Simulation summary

## Cd3FeS4O16 [No. 6]
DFT-PBEsol results
remark: the magnetic order is undecided
maximum local magnetic moment: 3.39 Bohr magnetons
magnetization: 0.16 T

## InAgLa2 [No. 225]
DFT-PBE results
maximum local magnetic moment: 0.09 Bohr magnetons
magnetization: 0.04 T
absolute DOS spin polarization at EF: 19 %
energetic preference for ferromagnetism over the lowest-lying alternative ordering: 2 meV per magnetic atom

## NaFeTeO5H2 [No. 46]
r2SCAN+U results
heat of formation: -1.4 eV atom⁻¹

## TlLiO2 [No. 166]
DFT-r2SCAN results
mass density: 8.49 g cm⁻³
atomization energy per atom: 3.57 eV atom⁻¹

## MnKRb2Cl5 [No. 123]
r2SCAN+rVV10 results
heat of formation: -2.1 eV atom⁻¹

## TlHfF5 [Amm2]
DFT-r2SCAN results
magnetic moment: 0.0 μB/atom

## gamma-lithium iodate
DFT-r2SCAN results
heat of formation: -1.0 eV atom⁻¹
measured: LiIO3 (P63): formation enthalpy -120.31 kcal/mol (298 K)

## AgPaS3 [Cmcm]
DFT-HSE06 results
calculated bandgap energy: 0.9 eV